Q: What does r²SCAN give for hexagonal Hf4AlAsN2 in P-6m2, #187?
A: The phonon resistivity ρph perpendicular to c at room temperature is 33.46 μΩ-cm, the c-axis resistivity due to electron-phonon scattering at room temperature is 50.03 μΩ-cm, the λep is 0.408 and the electronic mean free path at room temperature is 6.239 nm.

Task: estimate the r²SCAN result for tetragonal SrAgPd2Ga in I-4m2, #119.
Answer: phonon resistivity ρph perpendicular to c at room temperature 21.86 μΩ-cm, c-axis resistivity due to electron-phonon scattering at room temperature 77.65 μΩ-cm, λep 0.419 and electronic mean free path at room temperature 7.435 nm

Task: estimate the r²SCAN result for hexagonal Mo2GaC in P-6m2, #187.
Answer: phonon resistivity ρph perpendicular to c at room temperature 24.11 μΩ-cm, c-axis resistivity due to electron-phonon scattering at room temperature 62.05 μΩ-cm, λep 0.614 and electronic mean free path at room temperature 4.280 nm

Q: What does PBEsol give for tetragonal Ir3Li in P4/mmm, #123 (in the unit cell of Ir3Zn)?
A: The phonon resistivity ρph perpendicular to c at room temperature is 9.328 μΩ-cm, the c-axis resistivity due to electron-phonon scattering at room temperature is 13.50 μΩ-cm, the λep is 0.338 and the electronic mean free path at room temperature is 7.543 nm.

Task: estimate the r²SCAN result for tetragonal BaPd2Au4 in I4/mmm, #139.
Answer: phonon resistivity ρph perpendicular to c at room temperature 16.95 μΩ-cm, c-axis resistivity due to electron-phonon scattering at room temperature 38.14 μΩ-cm, λep 0.199 and electronic mean free path at room temperature 15.99 nm

Q: What does PBEsol give for hexagonal ScMg3 in P63/mmc, #194?
A: The phonon resistivity ρph perpendicular to c at room temperature is 22.29 μΩ-cm, the c-axis resistivity due to electron-phonon scattering at room temperature is 23.92 μΩ-cm, the λep is 0.321 and the electronic mean free path at room temperature is 6.035 nm.

Task: estimate the r²SCAN result for Zr2Nb2VN5 in P3m1.
Answer: phonon resistivity ρph perpendicular to c at room temperature 30.04 μΩ-cm, c-axis resistivity due to electron-phonon scattering at room temperature 203.6 μΩ-cm, λep 0.393 and electronic mean free path at room temperature 5.934 nm

Task: estimate the r²SCAN result for ScTiSnN in P63mc.
Answer: phonon resistivity ρph perpendicular to c at room temperature 15.41 μΩ-cm, c-axis resistivity due to electron-phonon scattering at room temperature 51.66 μΩ-cm, λep 0.372 and electronic mean free path at room temperature 6.818 nm

Q: What does PBEsol give for SrCu3Si2 in P6/mmm (on the lattice of SrPt3Si2)?
A: The phonon resistivity ρph perpendicular to c at room temperature is 30.70 μΩ-cm, the c-axis resistivity due to electron-phonon scattering at room temperature is 17.59 μΩ-cm, the λep is 0.696 and the electronic mean free path at room temperature is 4.792 nm.

Task: estimate the r²SCAN result for tetragonal ScCo2BSi in I4mm, #107.
Answer: phonon resistivity ρph perpendicular to c at room temperature 13.77 μΩ-cm, c-axis resistivity due to electron-phonon scattering at room temperature 6.758 μΩ-cm, λep 0.227 and electronic mean free path at room temperature 11.35 nm

Q: What does r²SCAN give for tetragonal CaPdAl in P4/nmm, #129?
A: The phonon resistivity ρph perpendicular to c at room temperature is 11.32 μΩ-cm, the c-axis resistivity due to electron-phonon scattering at room temperature is 48.64 μΩ-cm, the λep is 0.372 and the electronic mean free path at room temperature is 8.685 nm.

Q: What does r²SCAN give for tetragonal Y2NiAuC in P4/mmm, #123?
A: The phonon resistivity ρph perpendicular to c at room temperature is 33.55 μΩ-cm, the c-axis resistivity due to electron-phonon scattering at room temperature is 14.41 μΩ-cm, the λep is 0.427 and the electronic mean free path at room temperature is 5.325 nm.

Task: estimate the r²SCAN result for rhombohedral PtRu in R-3m, #166.
Answer: phonon resistivity ρph perpendicular to c at room temperature 14.11 μΩ-cm, c-axis resistivity due to electron-phonon scattering at room temperature 11.06 μΩ-cm, λep 0.690 and electronic mean free path at room temperature 3.769 nm

Q: What does PBEsol give for tetragonal LuZr4 in I4/m, #87 (in the unit cell of ScZr4)?
A: The phonon resistivity ρph perpendicular to c at room temperature is 50.05 μΩ-cm, the c-axis resistivity due to electron-phonon scattering at room temperature is 51.32 μΩ-cm, the λep is 1.115 and the electronic mean free path at room temperature is 1.773 nm.

Task: estimate the r²SCAN result for tetragonal Ti4Ru3In in P4/mmm, #123.
Answer: phonon resistivity ρph perpendicular to c at room temperature 34.59 μΩ-cm, c-axis resistivity due to electron-phonon scattering at room temperature 34.37 μΩ-cm, λep 0.299 and electronic mean free path at room temperature 7.979 nm

Task: estimate the PBEsol result for hexagonal Cu3Ni in P63/mmc, #194.
Answer: phonon resistivity ρph perpendicular to c at room temperature 3.541 μΩ-cm, c-axis resistivity due to electron-phonon scattering at room temperature 3.095 μΩ-cm, λep 0.106 and electronic mean free path at room temperature 25.32 nm
Measurements on Cu0.75Ni0.25 (alloy, Fm-3m) find a resistivity of 30.6 μΩ cm (polycrystal, 293 K, annealed, nominal composition).

Q: What does r²SCAN give for trigonal Ta2HfMoP4 in P3m1, #156 (remark: doubtful)?
A: The phonon resistivity ρph perpendicular to c at room temperature is 39.98 μΩ-cm, the c-axis resistivity due to electron-phonon scattering at room temperature is 77.42 μΩ-cm, the λep is 0.200 and the electronic mean free path at room temperature is 9.358 nm.

Q: What does PBEsol give for fluorite-type CoSi2 in Fm-3m (+1% biaxial strain in the (111) plane)?
A: The phonon resistivity ρph perpendicular to c at room temperature is 9.647 μΩ-cm, the c-axis resistivity due to electron-phonon scattering at room temperature is 9.519 μΩ-cm, the λep is 0.392 and the electronic mean free path at room temperature is 10.33 nm.
As measured, unstrained CoSi2 (Fm-3m) has a resistivity of 24 μΩ cm. As measured, unstrained CoSi2 (fluorite, Fm-3m) has a resistivity of 15 μΩ cm (298 K, approximate).

Task: estimate the PBEsol result for trigonal Ru2CuAl3 in P3m1, #156 (in the unit cell of Ag2CuAl3).
Answer: phonon resistivity ρph perpendicular to c at room temperature 66.31 μΩ-cm, c-axis resistivity due to electron-phonon scattering at room temperature 338.9 μΩ-cm, λep 0.927 and electronic mean free path at room temperature 2.362 nm

Task: estimate the r²SCAN result for HfZrCGe in P-6m2.
Answer: phonon resistivity ρph perpendicular to c at room temperature 29.32 μΩ-cm, c-axis resistivity due to electron-phonon scattering at room temperature 54.73 μΩ-cm, λep 0.512 and electronic mean free path at room temperature 5.253 nm

Q: What does r²SCAN give for tetragonal RhCu4 in I4/mmm, #139?
A: The phonon resistivity ρph perpendicular to c at room temperature is 8.979 μΩ-cm, the c-axis resistivity due to electron-phonon scattering at room temperature is 12.73 μΩ-cm, the λep is 0.297 and the electronic mean free path at room temperature is 9.313 nm.

Q: What does r²SCAN give for trigonal TiAuB in P-3m1, #164?
A: The phonon resistivity ρph perpendicular to c at room temperature is 34.62 μΩ-cm, the c-axis resistivity due to electron-phonon scattering at room temperature is 37.41 μΩ-cm, the λep is 0.255 and the electronic mean free path at room temperature is 7.396 nm.

Q: What does r²SCAN give for tetragonal Mg2ZrPt3 in P4/mmm, #123 (in the unit cell of Mg2TaPt3)?
A: The phonon resistivity ρph perpendicular to c at room temperature is 9.251 μΩ-cm, the c-axis resistivity due to electron-phonon scattering at room temperature is 10.35 μΩ-cm, the λep is 0.391 and the electronic mean free path at room temperature is 19.33 nm.

Task: estimate the r²SCAN result for TaAuAl in P4/nmm.
Answer: phonon resistivity ρph perpendicular to c at room temperature 21.13 μΩ-cm, c-axis resistivity due to electron-phonon scattering at room temperature 72.89 μΩ-cm, λep 0.506 and electronic mean free path at room temperature 5.214 nm